{"compound": "amorphous In-Ga-Zn oxide (In:Ga:Zn = 2:1:2)", "system": "Ga atom (bonded to 5 O; 3.89 Å from the defect) at an O vacancy (charge 0; the missing O was bonded to 2 In and 1 Zn; nearest metals In at 1.9 Å, Zn at 2.3 Å, Zn at 2.6 Å, In at 2.7 Å and Zn at 3.2 Å)", "method": "DFT-r2SCAN", "remark": "such values missed their lab check; a learned potential made the glass; it may ionize in a larger cell", "⁷¹Ga quadrupole coupling constant (C_Q) [MHz]": -18.3, "quadrupolar asymmetry parameter ηQ": 0.21}
{"compound": "non-crystalline Ga-Zn oxide of metal composition Ga:Zn = 2:1", "system": "Ga atom (bonded to 4 O; 3.44 Å from the defect) at an O vacancy with one H 3.6 Å away (charge -1; as H on metal; the missing O was bonded to 2 Ga and 1 Zn; the metals nearest to the vacant site are Ga at 1.5 Å, Ga at 1.6 Å, Zn at 2.1 Å, Ga at 3.2 Å and Ga at 3.2 Å)", "method": "HSE06 on r2SCAN geometries", "remark": "such values missed their lab check; a learned potential made the glass; metals trap two of the electrons; includes a lasting rearrangement of the glass", "⁷¹Ga quadrupole coupling constant (C_Q) [MHz]": -18.6}
{"compound": "amorphous Ga-Zn oxide (Ga:Zn = 5:1)", "system": "Ga atom (bonded to 6 O at 1.93 to 2.25 Å), defect-free, quenched sample 6", "method": "r2SCAN with semicore states", "remark": "such values missed their lab check; a learned potential made the glass", "⁷¹Ga quadrupole coupling constant (C_Q) [MHz]": 14.5}
{"compound": "amorphous-phase Ga2O3", "system": "Ga atom (bonded to 4 O; 3.56 Å from the defect) at interstitial H (charge +1; as a hydroxyl; nearest metals Ga at 2.3 Å, Ga at 2.4 Å, Ga at 2.7 Å, Ga at 2.7 Å and Ga at 3.0 Å)", "method": "DFT-r2SCAN", "remark": "such values missed their lab check; a learned potential made the glass", "⁷¹Ga quadrupole coupling constant (C_Q) [MHz]": 21.6, "quadrupolar asymmetry parameter ηQ": 0.40}
{"compound": "amorphous Ga-Zn oxide (Ga:Zn = 1:2)", "system": "Ga atom (bonded to 4 O at 1.83 to 1.93 Å), defect-free, quenched sample 7", "method": "LAK on r2SCAN geometries", "remark": "such values missed their lab check; a learned potential made the glass", "⁷¹Ga quadrupole coupling constant (C_Q) [MHz]": 11.6}
{"compound": "amorphous In-Ga-Zn-O (In:Ga:Zn = 5:1:6)", "system": "Ga atom (bonded to 4 O at 1.79 to 1.92 Å), defect-free, quenched sample 6", "method": "LAK on r2SCAN geometries", "remark": "such values missed their lab check; a learned potential made the glass", "⁷¹Ga quadrupole coupling constant (C_Q) [MHz]": 19.3}
{"compound": "amorphous In-Ga-Zn-O (In:Ga:Zn = 2:3:1)", "system": "Ga atom (bonded to 4 O at 1.84 to 1.88 Å) (the lower in coupling of 2 such), defect-free, quenched sample 7", "method": "LAK on r2SCAN geometries", "remark": "such values missed their lab check; a learned potential made the glass", "⁷¹Ga quadrupole coupling constant (C_Q) [MHz]": -15.7}
{"compound": "amorphous In-Ga-Zn-O (In:Ga:Zn = 1:3:2)", "system": "Ga atom (bonded to 4 O; 1.57 Å from the defect) at an O vacancy (charge +2; the missing O was bonded to 2 Ga; nearest metals Ga at 1.6 Å, Ga at 2.7 Å, Zn at 2.8 Å, Ga at 3.1 Å and In at 3.5 Å)", "method": "LAK on r2SCAN geometries", "remark": "such values missed their lab check; a learned potential made the glass; includes a lasting rearrangement of the glass", "⁷¹Ga quadrupole coupling constant (C_Q) [MHz]": -16.6}
{"compound": "non-crystalline In-Ga oxide of metal composition In:Ga = 1:5", "system": "Ga atom (bonded to 4 O; 3.57 Å from the defect) at an O vacancy (charge +2; the missing O was bonded to 3 Ga; nearest metals Ga at 1.6 Å, Ga at 2.4 Å, Ga at 3.1 Å, In at 3.3 Å and Ga at 3.6 Å)", "method": "DFT-r2SCAN", "remark": "such values missed their lab check; a learned potential made the glass; includes a lasting rearrangement of the glass", "⁷¹Ga quadrupole coupling constant (C_Q) [MHz]": -27.0, "quadrupolar asymmetry parameter ηQ": 0.50}
{"compound": "amorphous Ga-Zn oxide (Ga:Zn = 1:1)", "system": "Ga atom (bonded to 4 O; to 5 O without the defect; 2.40 Å from the defect) at an O vacancy (charge 0; the missing O was bonded to 3 Ga; nearest metals Ga at 1.6 Å, Ga at 1.7 Å, Ga at 2.4 Å, Zn at 3.0 Å and Zn at 3.4 Å)", "method": "DFT-r2SCAN", "remark": "such values missed their lab check; a learned potential made the glass", "⁷¹Ga quadrupole coupling constant (C_Q) [MHz]": 38.8, "quadrupolar asymmetry parameter ηQ": 0.42}
{"compound": "amorphous In-Ga-Zn oxide (In:Ga:Zn = 2:1:3)", "system": "Ga atom (bonded to 4 O at 1.81 to 1.97 Å), defect-free, quenched sample 7", "method": "LAK on r2SCAN geometries", "remark": "such values missed their lab check; a learned potential made the glass; the sign means little, as η is near 1", "⁷¹Ga quadrupole coupling constant (C_Q) [MHz]": 22.9}
{"compound": "amorphous In-Ga oxide (In:Ga = 1:2)", "system": "Ga atom (bonded to 6 O at 1.93 to 2.12 Å), defect-free, quenched sample 3", "method": "r2SCAN with semicore states", "remark": "such values missed their lab check; a learned potential made the glass", "⁷¹Ga quadrupole coupling constant (C_Q) [MHz]": -14.5}
{"compound": "amorphous In-Ga-Zn oxide (In:Ga:Zn = 1:1:4)", "system": "Ga atom (bonded to 4 O; 3.08 Å from the defect) at an O vacancy holding two H (charge 0; as two H on metals; the missing O was bonded to 2 In and 2 Zn; nearest metals In at 2.0 Å, Zn at 2.1 Å, Zn at 2.2 Å, In at 2.9 Å and Ga at 3.1 Å)", "method": "LAK on r2SCAN geometries", "remark": "such values missed their lab check; a learned potential made the glass", "⁷¹Ga quadrupole coupling constant (C_Q) [MHz]": 20.1}
{"compound": "non-crystalline In-Ga oxide of metal composition In:Ga = 2:1", "system": "Ga atom (neighbours O at 1.82, 1.86 and 1.90 Å; H at 1.53 Å; nearest metal In at 3.00 Å; 1.53 Å from the defect) at an O vacancy holding one H (charge -1; as H on metal; the missing O was bonded to 2 In and 2 Ga; nearest metals In at 1.6 Å, In at 2.0 Å, Ga at 2.2 Å, Ga at 3.0 Å and Ga at 3.3 Å)", "method": "LAK on r2SCAN geometries", "remark": "such values missed their lab check; a learned potential made the glass; it may ionize in a larger cell; metals trap two of the electrons, and in HSE06 such forms are almost never as stable as charge +1; includes a lasting rearrangement of the glass", "⁷¹Ga quadrupole coupling constant (C_Q) [MHz]": 24.5, "quadrupolar asymmetry parameter ηQ": 0.62}
{"compound": "amorphous In-Ga-Zn oxide (In:Ga:Zn = 1:4:1)", "system": "Ga atom (bonded to 5 O; 3.66 Å from the defect) at an O vacancy (charge 0; the missing O was bonded to 3 Ga and 1 Zn; nearest metals Ga at 1.4 Å, Ga at 1.8 Å, Ga at 2.4 Å, Zn at 2.5 Å and Ga at 3.7 Å)", "method": "HSE06 on r2SCAN geometries", "remark": "such values missed their lab check; a learned potential made the glass", "⁷¹Ga quadrupole coupling constant (C_Q) [MHz]": 16.4}
{"compound": "amorphous In-Ga-Zn-O (In:Ga:Zn = 3:2:1)", "system": "Ga atom (with a share of the trapped electrons; neighbours O at 1.90, 1.94, 1.96 and 2.14 Å; nearest metal In at 2.60 Å; 2.17 Å from the defect) at an O vacancy with one H 2.3 Å away (charge -1; as H on metal; the missing O was bonded to 2 In and 2 Ga; the metals nearest to the vacant site are In at 1.8 Å, Ga at 2.2 Å, In at 2.4 Å, Ga at 2.4 Å and In at 2.8 Å)", "method": "DFT-r2SCAN", "remark": "such values missed their lab check; a learned potential made the glass; metals trap two of the electrons, and in HSE06 such forms are almost never as stable as charge +1; the sign means little, as η is near 1", "⁷¹Ga quadrupole coupling constant (C_Q) [MHz]": -15.9, "quadrupolar asymmetry parameter ηQ": 0.94}